Computed values

crystal, space group, functional, Ni 3d PDOS per atom integrated over occupied states, centre of gravity of the occupied Ni 3d states with respect to the Fermi energy [eV]
CaMg3Ni8, "R3m, #160", r2SCAN, 9.0, -1.85